crystal	system	theory	remark	reaction energy of the ligand uptake step [eV]
pristine monoclinic ZrO2(-111)	reaction Zr(CF3COO)2* + CF3COOH(g) → Zr(CF3COO)3* + H* (on O) at a top Zr atom (originally bonded to 6 O), lateral cell area of 1.33 nm²	HSE06-D3(BJ)//r2SCAN+rVV10	not checked against measurements; a state may be metastable	-1.85
CaF2(111)	reaction Ca* + F* + Si(CH3)3(OCH3)(g) → Ca(OCH3)* + SiF(CH3)3(g) at a top Ca atom (originally bonded to 7 F), 1.52 nm² cell	ωB97M-V//r2SCAN+rVV10	not checked against measurements	0.28
(0001) facet of LaF3	reaction La(tfac)* + F* + Htfac(g) → La(tfac)2* + HF(g) (tfac = trifluoroacetylacetonate) at a top La atom (originally bonded to 9 F), lateral cell area of 1.33 nm²	RPBE//r2SCAN+rVV10	not checked against measurements; a state may be metastable	1.00
HfF4 (100) with one HfF4 unit added	reaction Hf(OCH3)* + F* + Si(CH3)3(OCH3)(g) → Hf(OCH3)2* + SiF(CH3)3(g) at the added Hf atom (originally bonded to 6 F), lateral cell area of 1.52 nm²	ωB97M-V//r2SCAN+rVV10	not checked against measurements	-0.49